First-principles data

BaMoS₄ (No. 88) was studied in r2SCAN, where its formation enthalpy equals -1.20 eV/atom.

HfPtSSe3 (Pm) was studied in r²SCAN+rVV10 (remark: doubtful: it includes the strain energy of another functional's geometry), where its formation enthalpy equals -0.96 eV/atom.

KLaTiO₄ (No. 129) was studied in PBEsol, where its formation enthalpy equals -3.07 eV/atom.

TiSnS₄ (No. 10) was studied in r2SCAN (remark: doubtful: it includes the strain energy of another functional's geometry), where its formation enthalpy equals -0.94 eV/atom.

Within PBEsol, GeSiO₄ (No. 65) is found to have a formation enthalpy of -2.28 eV/atom.

Within rev-vdW-DF2, a free-standing 2D crystal of SnGeSeTe (No. 26) (1L) is found to have a formation enthalpy of -0.07 eV/atom.

Within PBE+D3(BJ), BiInSe₃ (No. 11) is found to have a formation enthalpy of -0.44 eV/atom.

Ga₃P₃H₂ (No. 160) was studied in optB88-vdW (remark: doubtful: it includes the strain energy of another functional's geometry), where its formation enthalpy equals -0.22 eV/atom.

MgZnSe₂ (No. 156) was studied in PBE, where its formation enthalpy equals -0.97 eV/atom.

Nb₆O₃Si₂C (No. 5) was studied in PBEsol, where its formation enthalpy equals -0.92 eV/atom.

Within PBEsol, a free-standing 2D crystal of ZrTeSe is found to have a formation enthalpy of -1.07 eV/atom.

Within PBE, Y2PBr2Cl (P4/mmm) (remark: doubtful: it includes the strain energy of another functional's geometry) is found to have a formation enthalpy of -1.62 eV/atom.